{"compound": "TiMoSe4", "space_group": "C2/m, No. 12", "system": "atomically thin sheet, 1 layer", "method": "optB86b-vdW", "work function [eV]": 5.78}
{"compound": "(110)-oriented Ru2Al3 surface", "space_group": "I4/mmm, No. 139", "system": "6.5 Å film", "method": "r2SCAN meta-GGA", "work function [eV]": 4.59}
{"compound": "(100)-oriented ordered Ta0.875Nb0.125 surface", "space_group": "I4/mmm, No. 139", "system": "7.0 Å film", "method": "DFT (PBEsol)", "work function [eV]": 4.87}
{"compound": "(010)-oriented Mo2Si3C5 surface", "space_group": "Imm2, No. 44", "system": "22.9 Å film", "method": "r2SCAN meta-GGA", "work function [eV]": 5.16}
{"compound": "Co3Pt2Ni4", "system": "(100) film, about 11 Å thick (on the ordered crystal's own axes), with Ru for the outermost Ni", "method": "DFT (PBEsol)", "work function [eV]": 4.68}
{"compound": "(110)-oriented gadolinium chromate(V) zircon surface", "system": "7.6 Å film", "method": "HSE12s", "remark": "doubtful: this k-mesh is coarse for a metal", "work function [eV]": 6.36}
{"compound": "(10-10)-oriented CoPt2 surface", "space_group": "P-62m, No. 189", "system": "18.9 Å film", "method": "r2SCAN meta-GGA", "work function [eV]": 5.16}
{"compound": "(110)-oriented Pt5Pd surface", "space_group": "P4/mmm, No. 123", "system": "5.9 Å film", "method": "DFT-LDA", "work function [eV]": 5.90}
{"compound": "Sc2Rh3Ga", "space_group": "P-3m1", "system": "(10-10) surface, 3.8 Å film", "method": "vdW-DF2", "work function [eV]": 3.75}
{"compound": "(110)-oriented SrCa2Au3 surface", "space_group": "P4/mmm, No. 123", "system": "12.9 Å film", "method": "DFT (PBEsol)", "work function [eV]": 2.82}
{"compound": "NbV2W3Mo6", "space_group": "Cmmm", "system": "(010) surface, 4.7 Å film", "method": "HSE06 hybrid DFT", "work function [eV]": 3.84}
{"compound": "CaMgNi2In4", "space_group": "Amm2", "system": "(010) surface, 8.4 Å film", "method": "HSE06 hybrid DFT", "work function [eV]": 3.80}
{"compound": "TaTe5", "space_group": "Cmcm", "system": "sheet, 1 layer", "method": "r2SCAN+D3(BJ)", "work function [eV]": 4.12}
{"compound": "Li2TeI6", "system": "neutral antisite Li on the Te sublattice in a sheet, 63-atom cell", "method": "WC", "work function [eV]": 6.18}
{"compound": "(101)-oriented PdTl2 surface", "space_group": "I4/mcm, No. 140", "system": "6.5 Å film", "method": "SG4", "work function [eV]": 3.77}
{"compound": "(001)-oriented NbNi4P2 surface", "space_group": "P42/mnm, No. 136", "system": "5.3 Å film", "method": "HSE06 hybrid DFT", "work function [eV]": 4.66}